Simulation summary

We ran r²SCAN on Nb diffusion along the Σ7 (21-30)[0001] symmetric tilt grain boundary in hcp Ru (remark: this method missed its lab check) and found that its ΔE_seg (reference: most stable solute site in bulk Ru, negative = segregation favored) is -1.15 eV.